Formula & Symmetry & Functional & Volumetric mass density [g/cm3] & E_coh [eV per atom] & expt. \\
\hline
triclinic BaUO₄ & P1̄ & r2SCAN+rVV10 & 6.55 & 6.60 & BaUO4 (orthorhombic, Pbcm): density 7.56 g/cm³ (298 K) \\